First-principles data

Compound; Space group; Method; Remark; Result; experiment
Fe2Co2Al7; #166; r2SCAN meta-GGA; -; "highest magnetic moment on any atom 2.06 μ_B; J_s 0.00 T; absolute value of the spin polarization at E_F 0.00 %; E(lowest non-FM order) − E(FM) -17 meV per magnetic atom"; -
SmFeCo; Imma; r2SCAN meta-GGA; 4f moments left out; "highest magnetic moment on any atom 2.70 μ_B; J_s 0.72 T; absolute value of the spin polarization at E_F 54 %; E(lowest non-FM order) − E(FM) 64 meV per magnetic atom"; -
ZnGa8V7O24; #164; HSE06 hybrid DFT; the magnetic order is undecided; "highest magnetic moment on any atom 1.59 μ_B; J_s 0.37 T; E(lowest non-FM order) − E(FM) 0.0 meV per magnetic atom"; -
Mo2O3; R-3c; r2SCANh; -; "highest magnetic moment on any atom 0.95 μ_B; J_s 0.00 T"; -
Ti4SiBi2; #140; r2SCAN meta-GGA; the magnetic order is undecided; "highest magnetic moment on any atom 0.46 μ_B; J_s 0.00 T; absolute value of the spin polarization at E_F 0.00 %; E(lowest non-FM order) − E(FM) -8 meV per magnetic atom"; -
WMo2O6; #136; r2SCAN+U; -; "highest magnetic moment on any atom 1.67 μ_B; J_s 0.00 T; E(lowest non-FM order) − E(FM) -66 meV per magnetic atom"; -
Pb23CoSn8Te32; #8; r2SCAN+rVV10; -; "highest magnetic moment on any atom 2.39 μ_B; J_s 0.00 T; E(lowest non-FM order) − E(FM) -5 meV per magnetic atom"; -
TaNb2O6; P42/mnm; HSE06 hybrid DFT; -; "highest magnetic moment on any atom 0.19 μ_B; J_s 0.11 T"; -
NaV2O4; #15; r2SCAN meta-GGA; the magnetic order is undecided; "highest magnetic moment on any atom 1.15 μ_B; J_s 0.42 T; E(lowest non-FM order) − E(FM) 0.0 meV per magnetic atom"; -
Fe5Al6; I4/mmm; BEEF-vdW; -; "highest magnetic moment on any atom 1.65 μ_B; J_s 0.00 T; absolute value of the spin polarization at E_F 0.00 %; E(lowest non-FM order) − E(FM) -27 meV per magnetic atom"; -
pyrophanite (MnTiO3); #148; r2SCAN meta-GGA; -; "highest magnetic moment on any atom 4.05 μ_B; J_s 0.00 T; E(lowest non-FM order) − E(FM) -46 meV per magnetic atom"; ordered moment = 4.6 μB (for Mn, neutron diffraction)
Mn2Pd5In; #123; r2SCAN meta-GGA; -; "highest magnetic moment on any atom 4.13 μ_B; J_s 0.02 T; absolute value of the spin polarization at E_F 30 %; E(lowest non-FM order) − E(FM) -164 meV per magnetic atom"; -
Na2LiNi3O6; P-1; r2SCAN+U; -; "highest magnetic moment on any atom 1.00 μ_B; J_s 0.00 T; E(lowest non-FM order) − E(FM) -4 meV per magnetic atom"; -
Nb4O5; #137; r2SCAN+rVV10; -; "highest magnetic moment on any atom 0.17 μ_B; J_s 0.00 T; E(lowest non-FM order) − E(FM) -13 meV per magnetic atom"; -
Ba17Cr12RhS36; #1; HSE06 hybrid DFT; the magnetic order is undecided; "highest magnetic moment on any atom 2.91 μ_B; J_s 0.08 T; E(lowest non-FM order) − E(FM) -17 meV per magnetic atom"; -
LiTiVO4; #95; r2SCAN+U; -; "highest magnetic moment on any atom 1.48 μ_B; J_s 0.00 T; E(lowest non-FM order) − E(FM) -5 meV per magnetic atom"; -
Sc3BiO; #221; r2SCAN+rVV10; the magnetic order is undecided; "highest magnetic moment on any atom 0.31 μ_B; J_s 0.27 T; absolute value of the spin polarization at E_F 28 %; E(lowest non-FM order) − E(FM) 3 meV per magnetic atom"; -
La2PuO6; #71; r2SCAN meta-GGA; the magnetic order is undecided; "highest magnetic moment on any atom 2.16 μ_B; J_s 0.18 T; E(lowest non-FM order) − E(FM) 1 meV per magnetic atom"; -
Mn3Pd5Sn2; #166; r2SCAN meta-GGA; -; "highest magnetic moment on any atom 4.25 μ_B; J_s 0.63 T; absolute value of the spin polarization at E_F 7 %; E(lowest non-FM order) − E(FM) -13 meV per magnetic atom"; -
CoSn3; Cmce; r2SCAN meta-GGA; -; "highest magnetic moment on any atom 1.04 μ_B; J_s 0.00 T; absolute value of the spin polarization at E_F 0.00 %; E(lowest non-FM order) − E(FM) -33 meV per magnetic atom"; -
Mn3Si; P63/mmc; r2SCAN meta-GGA; -; "highest magnetic moment on any atom 3.36 μ_B; J_s 0.55 T; absolute value of the spin polarization at E_F 21 %; E(lowest non-FM order) − E(FM) -83 meV per magnetic atom"; Mn3Si (DO3, Fm-3m): ordered moment = 1.7 μB (for Mn, B site, neutron diffraction)
HfZrN; #156; r2SCAN meta-GGA; -; "highest magnetic moment on any atom 0.04 μ_B; J_s 0.05 T; absolute value of the spin polarization at E_F 14 %"; -
Ni16ZrSi15O48; P1; r2SCAN+U; -; "highest magnetic moment on any atom 1.72 μ_B; J_s 0.00 T; E(lowest non-FM order) − E(FM) -2 meV per magnetic atom"; -
SrCa3Ni; P-1; r2SCAN+rVV10; the magnetic order is undecided; "highest magnetic moment on any atom 0.06 μ_B; J_s 0.01 T; absolute value of the spin polarization at E_F 5 %; E(lowest non-FM order) − E(FM) 2 meV per magnetic atom"; -
ScCoAsO; P4/nmm; r2SCAN meta-GGA; the magnetic order is undecided; "highest magnetic moment on any atom 0.43 μ_B; J_s 0.08 T; absolute value of the spin polarization at E_F 40 %; E(lowest non-FM order) − E(FM) 0.0 meV per magnetic atom"; -
Hf4TiN6; #63; r2SCAN meta-GGA; the magnetic order is undecided; "highest magnetic moment on any atom 0.35 μ_B; J_s 0.00 T; absolute value of the spin polarization at E_F 0.00 %; E(lowest non-FM order) − E(FM) -2 meV per magnetic atom"; -
Ba8Zn7Tc(CO3)8F16; #6; r2SCAN meta-GGA; the magnetic order is undecided; "highest magnetic moment on any atom 1.80 μ_B; J_s 0.04 T; E(lowest non-FM order) − E(FM) 0.0 meV per magnetic atom"; -
LuMn2Ga2C; #123; r2SCAN meta-GGA; -; "highest magnetic moment on any atom 2.73 μ_B; J_s 0.00 T; absolute value of the spin polarization at E_F 0.00 %; E(lowest non-FM order) − E(FM) -44 meV per magnetic atom"; -
Sr16MnV7O32; C2/m; r2SCAN+U; the magnetic order is undecided; "highest magnetic moment on any atom 3.30 μ_B; J_s 0.16 T; E(lowest non-FM order) − E(FM) 0.0 meV per magnetic atom"; -
Cu8PdB8C31N32; #1; r2SCAN meta-GGA; the magnetic order is undecided; "highest magnetic moment on any atom 1.04 μ_B; J_s 0.02 T; E(lowest non-FM order) − E(FM) 0.0 meV per magnetic atom"; -
BaV3O8; #11; r2SCAN+U; -; "highest magnetic moment on any atom 0.68 μ_B; J_s 0.00 T; E(lowest non-FM order) − E(FM) -2 meV per magnetic atom"; -
Cs8Cu16PtV7Se32; #1; r2SCAN+rVV10; the magnetic order is undecided; "highest magnetic moment on any atom 0.21 μ_B; J_s 0.01 T"; -